{"compound": "gaseous W(NH2)3F3", "method": "ωB97X-D3(BJ)", "permanent dipole moment [D]": 6.72}
{"compound": "monoclinic HfO2", "space_group": "P21/c", "system": "Ca on Hf's site next to Si on Hf's site, charge -2", "method": "DFT-r2SCAN", "remark": "such values missed their lab check", "O 1s BE shift vs. defect-free bulk in the initial-state approximation (single atom 3.0 Å from the defect centre, higher-valued of 2 environments at this distance) [eV]": -0.02, "initial-state chemical shift of the oxygen 1s binding energy for one atom 3.1 Å from the centre of the defect, referenced to the perfect lattice [eV]": -0.90, "initial-state chemical shift of the oxygen 1s binding energy for one atom 3.4 Å from the centre of the defect, referenced to the perfect lattice [eV]": -0.75, "initial-state chemical shift of the oxygen 1s binding energy for one atom 3.7 Å from the centre of the defect, referenced to the perfect lattice [eV]": -1.24, "initial-state ΔEB(O 1s), defective minus perfect crystal, for a single atom 3.8 Å from the defect centre (lower signed value of 2 site types there) [eV]": -0.77, "O 1s BE shift vs. defect-free bulk in the initial-state approximation (single atom 3.8 Å from the defect centre, higher-valued of 2 environments at this distance) [eV]": -0.20}
{"compound": "entrance-channel complex of the protolysis NbF5(g) + CH3C(O)OH(g) → Nb(CH3C(O)O)F4(g) + HF(g)", "system": "singlet", "method": "r²SCAN-D4//ωB97X-D3(BJ)", "remark": "not checked against measurements", "relative enthalpy ΔH at 298 K (isolated reactants taken as zero) [kJ/mol]": -108.7}
{"compound": "an S vacancy with added N near the interface of amorphous HfO2 on monolayer MoS2", "system": "1.5 Å into the monolayer MoS2 from interface 1", "method": "TASK", "remark": "one site in one model; shallow levels aren't counted", "most stable charge state for EF at the valence band maximum of monolayer MoS2 [e]": 1, "thermodynamically stable charge state q at EF = Ec of monolayer MoS2 [e]": -1}
{"compound": "a-InGaO (In:Ga = 1:2)", "system": "In atom (bonded to 6 O; 2.64 Å from the defect) at interstitial H (charge -1; as a hydroxyl; nearest metals In at 2.5 Å, In at 2.5 Å, Ga at 2.5 Å, Ga at 2.6 Å and In at 2.6 Å)", "method": "LAK on r²SCAN geometries", "remark": "such values missed their lab check, which had only other elements; a learned potential made the glass; metals trap two of the electrons, and in HSE06 such forms are almost never as stable as charge +1", "¹¹⁵In quadrupolar coupling constant C_Q [MHz]": 114}
{"compound": "LiNbO3-type LiTaO3", "system": "nickel on the tantalum site, with the pure elements as reservoirs", "method": "r²SCAN with HSE06 band edges", "remark": "not checked against measurements", "E_form (EF at midgap) [eV]": 8.68, "energetically most favorable charge state, Fermi level halfway between VBM and CBM [e]": -3}
{"compound": "C diffusion along the coincidence interface of Rh(111) with TiN(001)", "system": "matched at 16:11 surface cells, rotated by 4.3°, TiN strained by 2.4% and -0.8%", "method": "DFT-r2SCAN", "remark": "this method missed its lab check; an idealized interface", "diffusion activation energy along [-101], including any defect formation [eV]": 1.31, "diffusion activation energy along [1-21], including any defect formation [eV]": 1.31, "change in diffusion activation energy from bulk to boundary (direction of lowest activation energy) [eV]": -0.30, "activation energy in the easiest direction minus the bulk value, plus the segregation energy [eV]": -0.97}
{"compound": "decomposition of adsorbed RhH(PF3)4 to adsorbed RhH(PF3)3 and adsorbed PF3 on Rh(111) with 7.6 preadsorbed H atoms per nm²", "system": "1.57 nm² cell", "method": "r²SCAN+rVV10//rev-vdW-DF2", "remark": "the same calculation in rev-vdW-DF2 missed its lab check on clean surfaces' barriers; the slab's lower magnetic state isn't used", "activation energy (Ea) relative to the adsorbed reactant state [eV]": 0.01, "Ea,app (from the gas-phase reactant) [eV]": -2.50}
{"compound": "sinoite (Si2N2O)", "system": "nickel on the silicon site, net spin 4 μB at charge 0 and 3 μB at charge -1", "method": "DFT-HSE06", "remark": "the spin is unsure; such energies were too low in their lab check", "vertical emission energy for recombination of a conduction band electron with the defect in charge state 0 [eV]": 4.70, "Franck-Condon photoionization energy for electron release from charge -1 [eV]": 6.20, "vertical emission energy for radiative hole capture at charge state -1 [eV]": 0.40, "vertical photoionisation energy for hole release from charge state 0 [eV]": 1.90}
{"compound": "wurtzite ZnO", "system": "vacancy on the zinc sublattice paired with scandium on the zinc site, in the lowest form on its migration path", "method": "DFT-HSE06", "remark": "a rival form or path lies close; not checked against measurements", "minimum principal component of the elastic dipole tensor, charge state -1, Fermi level at the valence band maximum (positive for expansion) [eV]": -0.7, "middle eigenvalue of the elastic dipole tensor, charge state -1, EF at the valence band maximum (positive for lattice expansion) [eV]": 4.5, "largest eigenvalue of the defect force-dipole tensor at charge -1, with the Fermi level at the valence band edge (positive when the defect expands the lattice) [eV]": 5.2}
{"compound": "distorted cubic TaN(100) without adsorbates", "system": "C atom (in CH3O; bonded to 3 H and O) of reacted SiMe3(OMe) (split into C3H9Si (on N) and CH3O (on Ta)), coverage 0.65 per nm²", "method": "PBEsol ΔSCF on r²SCAN+rVV10 geometries", "remark": "not checked against measurements; the thin slab distorts; the surface is metastable, as it has a lower form; the slab is probably too thin, so it may be 0.4 eV off; other products may be lower", "core-level C 1s binding-energy shift (relative to C bonded to 3 H and O in gaseous SiMe3(OMe), after adding the adsorbate-free surface's work function) [eV]": -2.03}
{"compound": "single MoS2 sheet", "system": "one impact of a neutral 50 eV Ar atom, incident at 55° from the normal, on a line that passes 1.18 Å from S at the top and 1.53 Å from S at the top, slab at 0 K, depths below the host's highest atom, negative above it", "method": "r²SCAN molecular dynamics", "remark": "one trajectory, not a mean", "projectile kinetic energy at 26.5 fs [eV]": 36.99, "projectile kinetic energy at 27.5 fs [eV]": 35.82, "projectile kinetic energy at 41.7 fs [eV]": 29.66, "projectile kinetic energy at 58.2 fs [eV]": 29.91, "projectile kinetic energy at 80 fs [eV]": 30.54, "projectile kinetic energy at 96 fs [eV]": 30.66}
{"compound": "amorphous 2:3:1 indium-gallium-zinc oxide", "system": "O atom (bonded to 1 In, 1 Ga and 1 Zn; 3.23 Å from the defect) at interstitial H (charge -1; as a hydroxyl; nearest metals Ga at 2.5 Å, In at 2.7 Å, In at 2.8 Å, In at 3.0 Å and Ga at 3.0 Å)", "method": "LAK on r²SCAN geometries", "remark": "such values missed their lab check; a learned potential made the glass; it may ionize in a larger cell; metals trap two of the electrons, and in HSE06 such forms are almost never as stable as charge +1", "¹⁷O quadrupole coupling constant (C_Q) [MHz]": 3.89}
{"compound": "a-InGaO (In:Ga = 1:5)", "system": "Ga atom (bonded to 5 O; to 4 O without the defect; 3.34 Å from the defect) at an O vacancy (charge +2; the missing O was bonded to 3 Ga; nearest metals Ga at 1.8 Å, Ga at 2.0 Å, Ga at 2.3 Å, Ga at 2.5 Å and Ga at 3.2 Å)", "method": "LAK on r²SCAN geometries", "remark": "such values missed their lab check; a learned potential made the glass; includes a lasting rearrangement of the glass", "⁷¹Ga NMR quadrupolar coupling parameter C_Q [MHz]": 25.6}
{"compound": "monoclinic HfO2(001) between Ti3AlC(001) electrodes", "system": "O atom (bonded to 3 Hf at 2.00 to 2.14 Å; 2.7 Å from the defect's centre; 4.3 Å into the monoclinic HfO2(001) from the electrode's outer plane) at Mg on Hf's site (2.9 Å into the monoclinic HfO2(001) from the electrode's outer plane) in a stack", "method": "r²SCAN ΔSCF", "remark": "atoms' shifts narrowly missed their lab check; one small model of the interface; the stack's own moments are left out; the oxide's binding energies are probably too high", "Fermi-level-referenced O 1s binding energy (calibrated with one measured line) [eV]": 531.35}
{"compound": "Pb2ZrTiO6", "space_group": "R3m", "system": "vanadium (V, which isn't a vacancy) on Pb's site, on the 3a site with 9 O neighbours at a mean 2.77 Å", "method": "r²SCAN with HSE06 band edges", "remark": "the carriers may be the host's own; a charge may not be stable; a further charge may be stable; this method missed its lab check", "lowest value of q among the stable charge states [e]": -2}